Simulation summary

AuCu3-type YbSn$_3$ (111) surface, 5.3-Å-thick slab
functional: DFT-r2SCAN
work function Φ: 3.57 eV

Fr2KAlCl6 (space group Fm-3m, #225), (110) surface, t_film = 15.0 Å
functional: DFT-PBEsol
surface energy per unit area: 0.20 J/m^2